Computed values

We ran r2SCAN+rVV10 on GaZnAgTe3 (C2221, No. 20) and found that its shear modulus is 20 GPa and its Young's modulus is 53 GPa.